Computed values

formula; space group; case; method; remark; result
BaW4O12; Im-3m; -; r2SCAN; -; density of states within about 0.4 eV of the Fermi level 0.164 states/eV per atom
Ti3Cr3CN5; P3m1, trigonal; -; r2SCAN; not the ground state; "density of states within about 0.4 eV of the Fermi level 0.366 states/eV per atom; spin polarisation near the Fermi level 37.20 %; largest spin moment on one atom 2.598 μB"
Zr3PtNi2Zn3; P31m, trigonal; -; SOGGA; -; density of states within about 0.4 eV of the Fermi level 0.732 states/eV per atom
Hf3Zr2CN4; R3m, rhombohedral; -; HSE12s; -; density of states within about 0.4 eV of the Fermi level 0.240 states/eV per atom
V-phase Sc2AlSi2; -; V_Si^{0}, 30-atom supercell; HSE06; -; density of states within about 0.4 eV of the Fermi level 0.344 states/eV per atom
Sr5As3; P63/mcm; La substituting for Sr (14-fold site), 1 in 30; HISS; -; density of states within about 0.4 eV of the Fermi level 0.193 states/eV per atom
Ta2Pd; Fmmm, orthorhombic; Ta_Pd^{0}, 27-atom supercell; PBEsol; -; density of states within about 0.4 eV of the Fermi level 0.819 states/eV per atom
FeCoAs; P-62m; Ru substituting for Fe, 1 in 9; PBEsol; -; "density of states within about 0.4 eV of the Fermi level 0.825 states/eV per atom; spin polarisation near the Fermi level -53.71 %; net spin moment of the cell 19.14 μB; largest spin moment on one atom 2.152 μB"
Sc3In5; Cmmm, orthorhombic; Ga_In (site 3 of 3), 1 in every 20 substituted; PBEsol; -; density of states within about 0.4 eV of the Fermi level 0.626 states/eV per atom
V7Pt; Im-3m, cubic; -; r2SCAN; -; density of states within about 0.4 eV of the Fermi level 1.101 states/eV per atom
Co2ZrSi2; I4/mmm, tetragonal; Hf_Co, 1 in every 10 substituted; TM; -; density of states within about 0.4 eV of the Fermi level 0.548 states/eV per atom
PdAu6Cu; P4/mmm, tetragonal; V_Au^{0} (next to 8 Au and 4 Pd), 32-atom supercell; r2SCAN+SOC; -; density of states within about 0.4 eV of the Fermi level 0.319 states/eV per atom
Ca4Sn2N; I4_1/amd, tetragonal; P_N, 1 in every 4 substituted; HSE12s; -; density of states within about 0.4 eV of the Fermi level 0.414 states/eV per atom
NiAg11Sn4; Pmm2; Bi substituting for Sn (site 1 of 4), 1 in 8; LDA; -; density of states within about 0.4 eV of the Fermi level 0.332 states/eV per atom
USiSe; I4/mmm; Bi substituting for Se, 25% Bi; LDA (VWN); -; "density of states within about 0.4 eV of the Fermi level 1.853 states/eV per atom; spin polarisation near the Fermi level 54.24 %; net spin moment of the cell 5.243 μB; largest spin moment on one atom 1.465 μB"
Au4Cu4Ge; I4/mmm; In substituting for Au, 1 in 12; r2SCAN; -; density of states within about 0.4 eV of the Fermi level 0.290 states/eV per atom